compound  space group  system  theory  remark  result
gaseous MoO2EtCl  -  name: chloro(ethyl)dioxomolybdenum  binary-encounter-Bethe (BEB) theory on Hartree-Fock orbitals with an ωB97M-V threshold  not checked against measurements; Hartree-Fock's electronic state may differ from DFT's  maximum of the total ionization cross section σ_ion(E) for electron collisions 14.0 Å²; position of the maximum in the electron ionisation cross-section 85 eV
MoSi₂  #139  freestanding NW (wire axis ∥ [001], D = 0.63 nm), 18-atom Mo₆Si₁₂ repeat unit, axial transport at 300 K  PBEsol + non-self-consistent spin-orbit coupling on rescaled r²SCAN geometries  not checked against measurements  ballistic conductance 4.29 G₀; ballistic conductance normalised to cross-sectional area 1.09 ×10¹⁵ S/m²; ballistic conductance per unit area relative to bulk 7.74; (σ/τ)/(σ/τ)_bulk at equal constant τ 4.79